{"formula": "2×1-reconstructed Ge(100) with both atoms of each dimer terminated by one H apiece", "case": "reaction Ge-H* + SiH3Cl → Ge-Cl* + SiH4, lateral cell area: 1.28 nm²", "xc": "ωB97M-V//r²SCAN+rVV10", "remark": "not checked against measurements", "ΔE_r for forming the adsorbed products from the non-interacting reactants [eV]": -0.11, "reaction energy to the fully separated products, referenced to the separated reactants [eV]": 0.11, "desorption energy E_des of the gas-phase product [eV]": 0.22}
{"formula": "the reaction NH* + O* → OH* + N* on Si-terminated Mo5Si3(110)", "xc": "optB88-vdW//rev-vdW-DF2", "remark": "not checked against measurements", "Δ_rE for separately adsorbed species [eV]": 0.94}
{"formula": "wurtzite GaN containing 33.3 at.% scandium relative to total cations", "case": "zero external stress, random alloy modelled by one Ga32Sc16N48 SQS", "xc": "LDA", "remark": "not checked against measurements", "longitudinal bulk acoustic wave velocity along the c axis, open circuit [km/s]": 7.02}
{"formula": "SiH4* → SiH3* + H* on Mo(110) precovered with 3.6 Br/nm²", "case": "simulation cell of 1.12 nm² in the surface plane", "xc": "harmonic transition-state theory on r²SCAN+rVV10//rev-vdW-DF2", "remark": "the same calculation in rev-vdW-DF2 missed its lab check on clean surfaces' barriers; an adsorbed state may be short-lived; it may split as it lands", "decadic logarithm of the forward rate coefficient in s⁻¹ at 200 °C": 12.3, "decadic logarithm of the forward rate coefficient in s⁻¹ at 300 °C": 12.4, "decadic logarithm of the forward rate coefficient in s⁻¹ at 400 °C": 12.5}
{"formula": "reaction SiH2Cl* → SiH2* + Cl* on Ru/Si-terminated CsCl-type RuSi(110)", "xc": "RPBE//rev-vdW-DF2", "forward barrier E_a,fwd, referenced to the adsorbed reactant [eV]": 0.98}
{"formula": "Rh(PF3)4 adsorbed on Si-terminated MnP-type RhSi(011) (axes b < a < c)", "xc": "r²SCAN+rVV10//rev-vdW-DF2", "remark": "the same calculation in rev-vdW-DF2 missed its lab check; some starts fell apart, so it may be short-lived", "formation energy (reference phases: Rh(s), HF(g), PH3(g), H2(g)) [eV]": -9.94}
{"formula": "dissociative electron attachment to gas-phase LiF yielding F⁻ and Li", "xc": "ωB97M-V//ωB97X-D3(BJ)", "remark": "not checked against measurements", "0 K thermochemical threshold energy [eV]": 2.55}
{"formula": "bare copper(111)", "case": "reaction Hhfac → C5HF6O2* + H* (by C-H scission; Hhfac = hexafluoroacetylacetone (enol)), 10 Pa gas pressure, 0.88 nm² cell", "xc": "transition-state theory on rev-vdW-DF2//r²SCAN+rVV10", "remark": "this method missed its lab check on sticking probabilities; with estimated vibrations", "log10 of the forward rate constant from the adsorbed state (s⁻¹) at 250 °C": 2.8}
{"formula": "*CHNH → *CNH + *H over W(110)", "xc": "harmonic transition-state theory on r²SCAN+rVV10//rev-vdW-DF2", "remark": "the same calculation in rev-vdW-DF2 missed its lab check on barriers", "decadic logarithm of the forward rate coefficient in s⁻¹ at 200 °C": 0.6, "decadic logarithm of the forward rate coefficient in s⁻¹ at 300 °C": 2.8, "decadic logarithm of the forward rate coefficient in s⁻¹ at 400 °C": 4.3, "log₁₀(k_−1/s⁻¹), reverse step, per site with θ = 1 for each reacting adsorbate, T = 300 °C": 0.9}
{"formula": "La/Mo co-doped tetragonal ZrO2 (P42/nmc) with 6.25% La and 3.12% Mo on the cation sites", "case": "zero external stress, random alloy modelled by one Zr29La2MoO64 SQS", "xc": "HSE06", "remark": "not checked against measurements", "computed band-gap energy (counting any defect levels) [eV]": 4.0}
{"formula": "TiCl4 on a single free h-BN sheet", "case": "associative (non-dissociative) adsorption at 0.74 nm⁻²", "xc": "r²SCAN+rVV10", "total Bader charge summed over the adsorbate atoms, net of nuclear charge [e]": -0.01, "adsorption-induced change in vacuum level, ΔE_vac [eV]": 0.03}
{"formula": "the product complex of the gas-phase abstraction TiI4 + SiCl3 → TiI3 + SiCl3I", "case": "doublet", "xc": "r²SCAN-D4//ωB97X-D3(BJ)", "remark": "not checked against measurements", "enthalpy at 298 K with respect to the infinitely separated reactants [kJ mol⁻¹]": -61.3}
{"formula": "intermediate in the aqueous cleavage of the Si-C bond of SiF3-CH3 (a cluster model of a low-k organosilicate) by F⁻", "case": "2 further explicit waters, etchant at 1 mol/L, associative path; at this point: adduct", "xc": "ωB97M-V/SMD//B3LYP-D4", "WBI of the Si–C bond to the leaving group": 0.78, "charge of the central Si in Knizia's intrinsic atomic orbital scheme [e]": 1.96, "IAO atomic charge on the departing C atom [e]": -0.95}
{"formula": "gaseous La(SiH3)Cl2⁺", "case": "doublet, cation of: dichloro(silyl)lanthanum", "xc": "ωB97X-D3(BJ)", "La-Si internuclear distance [angstrom]": 3.700, "La–Cl interatomic distance (central atom to ligand) [angstrom]": 2.503, "chlorine–lanthanum–chlorine angle [°]": 110, "Cl-La-Si bond angle (min.) [°]": 84, "maximum bond angle θ(Cl-La-Si) [°]": 89}
{"formula": "low-density amorphous InGaZnO4 (4.75 g/cm³)", "case": "O atom (bonded to 2 In and 1 Ga; 3.99 Å from the defect) at an O vacancy (charge +2; the missing O was bonded to 1 In, 1 Ga and 1 Zn; nearest metals Zn at 2.0 Å, In at 2.3 Å, Ga at 2.9 Å, Zn at 3.2 Å and Ga at 3.3 Å)", "xc": "r²SCAN", "remark": "not checked against measurements; a learned potential made the glass; without the cell's charged background, about 0.2 eV higher per unit of positive charge; with the core hole its sign may differ", "initial-state chemical shift of the O 1s binding energy from its mean in the defect-free film [eV]": 0.34, "initial-state O 1s core-level shift (CLS) from the same atom's binding energy in the pristine structure [eV]": 0.52}
{"formula": "POF3/Rh(111)", "xc": "rev-vdW-DF2", "remark": "this method missed its lab check on binding energies; some starts fell apart, so it may be short-lived", "harmonic-oscillator adsorption free energy at 10 Pa, 200 °C [eV]": 0.76, "harmonic-oscillator adsorption free energy at 10 Pa, 300 °C [eV]": 1.01, "harmonic-oscillator adsorption free energy at 10 Pa, 400 °C [eV]": 1.26}
{"formula": "non-crystalline In-Zn oxide of metal composition In:Zn = 1:1", "case": "O atom (bonded to 2 In and 2 Zn; 3.52 Å from the defect) at interstitial H (charge -1; as a hydroxyl; nearest metals Zn at 2.0 Å, In at 2.4 Å, In at 2.7 Å, In at 2.7 Å and In at 3.0 Å)", "xc": "HSE06 on r²SCAN geometries", "remark": "such values missed their lab check; a learned potential made the glass; metals trap two of the electrons, and in HSE06 such forms are almost never as stable as charge +1", "¹⁷O quadrupolar coupling constant C_Q [MHz]": -2.05}
{"formula": "non-crystalline Si3N4 with 4.3 surface NH2 and 4.3 surface NH per square nanometer", "case": "reaction PH2(tBu) → C4H10P* + H* (by P-H scission, with the H going to the surface's N, opening one of the surface's Si-N bonds; PH2(tBu) = (tert-butyl)phosphine), 10 Pa gas pressure, 1.16 nm² cell", "xc": "transition-state theory on HSE06-D3(BJ)//r²SCAN+rVV10", "remark": "r2SCAN+rVV10 missed its lab check on sticking probabilities; its edge-sharing tetrahedra may be unusually reactive; one patch of a glass that a learned potential made; the slab has a lower form", "Arrhenius activation energy at 250 °C, relative to the adsorbed state [eV]": 1.77, "log10 of the forward rate constant from the adsorbed state (s⁻¹) at 250 °C": -5.6, "base-10 logarithm of the reverse rate coefficient in s⁻¹ at 250 °C": 4.4, "log10(r_fwd / s⁻¹) per site at 250 °C, reverse reaction neglected": -12.3}
{"formula": "polar orthorhombic (Pca21) HfO2", "case": "(001) film at 0% biaxial strain", "xc": "r²SCAN+rVV10", "CN_eff(Hf)": 6.8, "average length of bonds to Hf [angstrom]": 2.132, "CN_eff(O)": 3.4, "average length of bonds to O [angstrom]": 2.131}
{"formula": "2D MoS2 (one monolayer thick) after uptake of 11.5 H atoms per nm²", "case": "lateral cell area of 1.40 nm²", "xc": "r²SCAN+rVV10", "remark": "a rebuilt layer, which a real surface needn't reach; from a provisional projection", "mean ICOHP of the intact S–Mo back bonds before modification, for surface S bonded to 1 H of the added atoms [eV]": -3.46, "back-bond strength as mean ICOHP after modification, intact S–Mo bonds of surface S bonded to 1 added H [eV]": -2.64}
{"formula": "clean Si(111)-2×2 with adatoms", "case": "band of the scissor of SiH2 bonded to Cl and Si (one mode per cell) at the reacting site after the step SiH2Cl2(g) → SiH2Cl* + Cl* (at an adatom and the nearest rest atom (bare Si and bare Si)), lateral cell size 1.5 nm²", "xc": "r²SCAN+rVV10", "remark": "not checked against measurements; this method's intensities are noisy on Si and Ge, and weak ones by twofold or more; the product may have lower forms", "out-of-plane IR intensity per cell [km/mol]": 9.6}
{"formula": "polar orthorhombic HfO2 with Ce substituting for 37.5% of the cations", "case": "no applied stress, one quasirandom Hf20Ce12O64 supercell, single-domain homogeneous reversal by way of the T phase (P4_2/nmc)", "xc": "r²SCAN", "remark": "not checked against measurements; the polar phase is strongly distorted", "ferroelectric switching barrier [meV per formula unit]": 8.5, "energy of the polarization-reversed state with respect to the starting state, for a fixed dopant arrangement [meV per formula unit]": -8.6, "spontaneous polarisation along c, taken as half the switched charge [μC/cm2]": 31.1}
{"formula": "the aqueous equilibrium [AsO2(OH)2]⁻ + C6H6O2 ⇌ [As(C6H4O2)(OH)4]⁻", "case": "ligand, in any protonation state: catecholate", "xc": "ωB97M-V/SMD//B3LYP-D4 with no outer waters", "remark": "not checked against measurements, and ωB97M-V/SMD's mean absolute error on binding constants is 8.1 log units", "log10 equilibrium constant (25 °C)": -0.1, "ΔG° of reaction at 25 °C [kJ mol⁻¹]": 0.4}
{"formula": "(0001) surface of ruthenium with one adatom", "case": "reaction Ru* + 3 Hhfac(g) → Ru(hfac)3(g) + 1.5 H2(g) at the added Ru atom (originally bonded to 3 Ru), lateral cell area of 1.57 nm²", "xc": "rev-vdW-DF2//r²SCAN+rVV10", "remark": "not checked against measurements; its electronic state is in doubt", "total reaction energy per atom removed [eV]": -1.01}
{"formula": "non-polar Pbcn phase of Hf0.5Zr0.5O2 with 12.5% of the cations replaced by Bi and 3.12% of the O sites vacant for charge compensation", "case": "zero external stress, random alloy modelled by one Hf14Zr14Bi4O62 SQS", "xc": "HSE06 on r²SCAN+rVV10 geometries", "remark": "not checked against measurements", "highest occupied level relative to that of the polar Pca2_1 phase, aligned at the anions [eV]": -0.14, "lowest unoccupied level relative to that of the polar Pca21 phase, aligned at the anions [eV]": 0.14}
{"formula": "gaseous W(NtBu)", "case": "name: (tert-butylimido)tungsten", "xc": "r²SCAN-D4//ωB97X-D3(BJ)", "remark": "not checked against measurements", "vertical ionisation energy (VIE) [eV]": 6.24, "IE_ad [eV]": 6.22, "vertical electron affinity EA_v [eV]": 0.53, "adiabatic electron affinity (AEA) [eV]": 0.72, "VDE (anion) [eV]": 0.95}
{"formula": "gaseous HfCl3(NiPr2)⁻", "case": "doublet, anion of: trichloro(diisopropylamido)hafnium", "xc": "ωB97X-D3(BJ)", "minimum center–ligand bond length r(Hf–Cl) [angstrom]": 2.438, "longest centre–ligand distance r_max(Hf–Cl) [angstrom]": 2.454, "Hf-N internuclear distance [angstrom]": 2.034, "minimum bond angle θ(Cl–Hf–Cl) [°]": 96, "maximum bond angle θ(Cl-Hf-Cl) [°]": 143, "Cl-Hf-N bond angle (min.) [°]": 98}
{"formula": "CF4 adsorbed on a bare CoSi2(111) slab with a Si-Co-Si surface trilayer", "case": "associative (non-dissociative) adsorption at 0.91 nm⁻²", "xc": "r²SCAN+rVV10", "remark": "not checked against measurements", "ΔE_ads (negative means binding) [eV]": -0.18}
{"formula": "amorphous In-Ga-Zn oxide (In:Ga:Zn = 4:1:1)", "case": "O atom (neighbours Ga at 1.97 Å (which has 5 O), Zn at 2.12 Å (5 O), In at 2.19 Å (5 O), In at 2.23 Å (6 O)), defect-free, quenched sample 4", "xc": "HSE06 ΔSCF on r²SCAN geometries", "remark": "not checked against measurements; a learned potential made the glass", "core-electron binding energy shift ΔCEBE of O 1s from the O mean in the defect-free film [eV]": 0.14}
{"formula": "clean anatase TiO2(101) surface", "case": "ordered monolayer of the carboxylic acid C7H6O2 (R-COOH → RCOO* + H*, R = phenyl, H* on a surface anion), Γ = 5.17 molecules nm⁻², 2/cell", "xc": "rev-vdW-DF2", "remark": "this kind of calculation missed its lab check; such changes were mostly too negative; protons moved, so the layer isn't quite the equation's product", "vacuum level shift ΔE_vac on coating, excluding band bending [eV]": -2.13}
{"formula": "HfCl4 on the AlN(10-10) surface, terminated by F on the outermost Al and H on the outermost N, one per atom", "case": "associative (non-dissociative) adsorption at 1.08 nm⁻²", "xc": "HSE06-D3//r²SCAN+rVV10", "remark": "not checked against measurements", "ΔE_ads (negative means binding) [eV]": -1.49}
{"formula": "CuAu-ordered GaAlAs2", "case": "hafnium dopant on a gallium site, chemically ordered alloy", "xc": "DD-RSH-CAM", "Hf–As nearest-neighbour bond length for charge +1 [angstrom]": 2.59, "Hf dopant offset from the lattice site at q = +1 [angstrom]": 0.03, "Hf–As nearest-neighbour bond length for charge 0 [angstrom]": 2.57, "Hf dopant offset from the lattice site at q = 0 [angstrom]": 0.07}